Q: What does r²SCAN-D4//ωB97X-D3(BJ) give for the gas-phase dissociative ionization e⁻ + Si(NMe2)3(NEtMe) → Si(NMe2)2(NEtMe)⁺ + NMe2 + 2 e⁻ (remark: not checked against measurements)?
A: The thermochemical threshold energy at 0 K is 8.79 eV.

Task: estimate the ωB97M-V//ωB97X-D3(BJ) result for the gas-phase dissociative ionization e⁻ + GeCl2(PMe3) → GeCl2 + PMe3⁺ + 2 e⁻ (remark: not checked against measurements).
Answer: thermochemical threshold energy at 0 K 8.86 eV